First-principles data

GaAl₂N₃ [P31m] / r²SCAN / wavenumber of the lowest-lying optical phonon at the Brillouin zone centre (negative if imaginary) 200.0 1/cm / direction-averaged lattice contribution to the thermal conductivity at 300 K 129.8 W m⁻¹ K⁻¹ / lattice thermal conductivity κ⊥ (normal to c) at 300 K 135.1 W m⁻¹ K⁻¹ / c-axis component of the lattice thermal conductivity tensor at 300 K 119.2 W m⁻¹ K⁻¹ / average lattice thermal conductivity of the isotopically pure crystal at 300 K 134.8 W m⁻¹ K⁻¹
rutile GeO2 [P42/mnm], +6.75% shear strain between [001] and [110] / AM05 / wavenumber of the lowest-lying optical phonon at the Brillouin zone centre (negative if imaginary) 144.4 1/cm
Zr₂Cd [P6₃/mmc], with the lattice vectors of Zr₂In / r²SCAN (remark: doubtful) / wavenumber of the lowest-lying optical phonon at the Brillouin zone centre (negative if imaginary) -93.92 1/cm
rocksalt CdS, (110)-plane biaxial strain: +0.5% / PBEsol / wavenumber of the lowest-lying optical phonon at the Brillouin zone centre (negative if imaginary) 132.4 1/cm
MgZr₃ [Pmm2] / EAM (force field) / wavenumber of the lowest-lying optical phonon at the Brillouin zone centre (negative if imaginary) 77.90 1/cm
TaMo3Ni2 [Fmm2] / HISS / wavenumber of the lowest-lying optical phonon at the Brillouin zone centre (negative if imaginary) 69.89 1/cm
Zn4SSeTe2 [Cm], +1.5% uniaxial strain along [010] / r²SCAN / wavenumber of the lowest-lying optical phonon at the Brillouin zone centre (negative if imaginary) 51.15 1/cm
Al₆N₂P₃As [P3m1] / HSE06 / wavenumber of the lowest-lying optical phonon at the Brillouin zone centre (negative if imaginary) 53.80 1/cm
SrCu2SiSe4 [I-42m] / r²SCAN / wavenumber of the lowest-lying optical phonon at the Brillouin zone centre (negative if imaginary) 43.60 1/cm
ZrAgCu₄ [F4̄3m] / PBEsol / wavenumber of the lowest-lying optical phonon at the Brillouin zone centre (negative if imaginary) 116.1 1/cm
BaCu2TiS3Se [P1] / r²SCAN / wavenumber of the lowest-lying optical phonon at the Brillouin zone centre (negative if imaginary) 46.34 1/cm
Y2LuGaN [P4/mmm] / PET-MAD-S 1.6 (machine-learned potential) / wavenumber of the lowest-lying optical phonon at the Brillouin zone centre (negative if imaginary) 92.57 1/cm
Ca₄HgO₅ [I4/m], with the lattice vectors of Cd₄HgO₅ / MACE-MPA-0 (machine-learned potential) / wavenumber of the lowest-lying optical phonon at the Brillouin zone centre (negative if imaginary) 99.47 1/cm
GdIr2Ga2 [I4/mmm], +2% uniaxial strain along [001], other dimensions held / HSE06 / wavenumber of the lowest-lying optical phonon at the Brillouin zone centre (negative if imaginary) 69.31 1/cm
CuF₃ [R3̄c], (101̄0)-plane biaxial strain: -2.4% / PET-OMAD-S+D3(BJ) (machine-learned potential) / wavenumber of the lowest-lying optical phonon at the Brillouin zone centre (negative if imaginary) 125.9 1/cm
MoN₂ [P6₃/mmc], uniaxial strain ε = -2.4% along [112̄0] / PBEsol / wavenumber of the lowest-lying optical phonon at the Brillouin zone centre (negative if imaginary) 162.1 1/cm / direction-averaged lattice contribution to the thermal conductivity at 300 K 133.4 W m⁻¹ K⁻¹ / lattice thermal conductivity κ⊥ (normal to c) at 300 K 131.7 W m⁻¹ K⁻¹ / c-axis component of the lattice thermal conductivity tensor at 300 K 136.9 W m⁻¹ K⁻¹ / average lattice thermal conductivity of the isotopically pure crystal at 300 K 189.9 W m⁻¹ K⁻¹